Calculated properties

| compound | symmetry | system | functional | remark | formation energy [eV/atom] | measured |
|---|---|---|---|---|---|---|
| ordered HgS0.5Se0.5 | P3m1 | - | MACE-MPA-0 (machine-learned potential) | - | -0.17 | - |
| germanium difluoride | P212121 | - | PET-MAD-S 1.6 (machine-learned potential) | doubtful: it includes the strain energy of another functional's geometry | -2.18 | formation enthalpy = -157.35 kcal/mol, or -2.2745 eV/atom (298 K) |
| Si3 Ti2 Zr3 | P63/mcm | - | PET-OMAD-S (machine-learned potential) | - | -0.91 | - |
| Ga1 O3 Ti1 | R3c | - | PBEsol | - | -2.35 | - |
| Eu2 Ge3 Zn1 | P-3m1 | - | PBE+U | - | -0.54 | - |
| ordered Sc0.5Ga0.5N | P4/mmm | - | LDA | - | -1.24 | - |
| Al1 B1 P2 | P3m1 | - | PBEsol | - | -0.20 | - |
| Hf1 N5 Nb2 Ta2 | I4mm | - | WC | doubtful: it includes the strain energy of another functional's geometry | -1.30 | - |
| Pb3 Sn1 Te4 | Pm-3m | - | r2SCAN | - | -0.44 | - |
| Co1 I6 Mn1 Tl2 | P-3m1 | - | PET-OMat-S (machine-learned potential) | - | -0.48 | - |
| cubic bismuth trifluoride | - | initially in the Fm-3m phase | SevenNet-0+D3(BJ) (machine-learned potential) | - | -2.23 | formation enthalpy = -904 kJ/mol (cubic) |
| Ga1 In1 O3 | R3c | - | PBEsol | doubtful: it includes the strain energy of another functional's geometry | -1.78 | - |
| ordered HfS0.5Se1.5 | Cm | - | LDA | doubtful: it includes the strain energy of another functional's geometry | -1.41 | - |
| AlBAs2 | Amm2 | - | PET-OMAD-S (machine-learned potential) | doubtful: it includes the strain energy of another functional's geometry | 0.41 | - |
| Al3 Cu2 Ru5 | P2/m | - | rSCAN | doubtful: it includes the strain energy of another functional's geometry | -0.22 | - |
| KBaTiNbO6 | F-43m | - | r2SCAN | - | -3.13 | - |
| ordered Mg0.5Zn0.5O | Pm | - | SevenNet-0 (machine-learned potential) | - | -2.04 | - |
| ordered W0.5Mo0.5O3 | Amm2 | - | revTPSS | doubtful: it includes the strain energy of another functional's geometry | -1.84 | - |
| Mo1 Na2 O6 Sn1 | R-3 | - | LAK | doubtful: it includes the strain energy of another functional's geometry | -2.13 | - |
| CdMnSe2 | R3m | - | PET-OMat-S (machine-learned potential) | - | -0.51 | - |
| Hf1 O6 Pb1 Sr2 | I4/m | - | revTPSS | doubtful: it includes the strain energy of another functional's geometry | -2.59 | - |
| cadmium oxide | F-43m | - | LDA | - | -1.17 | CdO (monteponite, Fm-3m): formation enthalpy = -258.35 kJ/mol |
| K2 O18 Ta6 V1 | C2/m | - | PBE+U | - | -3.17 | - |
| N3 Nb1 Ta2 | Pmc21 | - | PET-OMat-S (machine-learned potential) | - | -1.14 | - |
| O3-NaTiO2 | R-3m | - | PBEsol | - | -2.56 | - |
| Cu3 Ni3 Sn2 | R-3m | - | PBEsol | doubtful: it includes the strain energy of another functional's geometry | -0.08 | - |
| N8 Nb7 Zr1 | Cmmm | - | PET-OMAD-S (machine-learned potential) | - | -1.28 | - |
| SnSiO4 | C2221 | - | LAK | doubtful: it includes the strain energy of another functional's geometry | -2.30 | - |
| As2 Cr2 I2 V1 | C2/m | - | MACE-MPA-0 (machine-learned potential) | - | -0.06 | - |
| hafnium indium carbide MAX phase | P63/mmc | - | PBE | - | -0.73 | - |
| Ag2 Ca1 Te4 Zr1 | Cmm2 | - | SevenNet-l3i5 (machine-learned potential) | - | -0.74 | - |
| H1 I1 Se2 Y2 | Pmm2 | - | LDA | doubtful: it includes the strain energy of another functional's geometry | -1.67 | - |